We ran r2SCAN+rVV10 on the reaction Al* + F* + SiH4(g) → AlH* + SiH3F(g) at a top Al atom (originally bonded to 5 F) on α-AlF3(01-12) at its fivefold site (1.92 nm² cell) (remark: not checked against measurements; a state may be metastable) and found that its reaction energy of ligand uptake is 1.23 eV. When the reaction AlI* + F* + HI(g) → AlI2* + HF(g) at a top Al atom (originally bonded to 3 O and 3 F) on fluorinated α-Al$_{2}$O$_{3}$(0001), θ(F) = 15.3 nm⁻² (surface unit cell of 1.37 nm²) is calculated with HSE06-D3(BJ)//r2SCAN+rVV10 (remark: not checked against measurements), the reaction energy of ligand uptake is 1.78 eV. When the reaction Hf* + Cl* + HNMe2(g) → Hf(NMe2)* + HCl(g) at a top Hf atom (originally bonded to 4 O and 3 Cl) on chlorinated m-HfO$_{2}$($\bar{1}$11) with 9.2 Cl/nm² (surface unit cell of 1.31 nm²) is calculated with rev-vdW-DF2//r2SCAN+rVV10 (remark: not checked against measurements; includes the strain of a crowded layer; may include a rearrangement of the surface), the reaction energy of ligand uptake is 0.14 eV.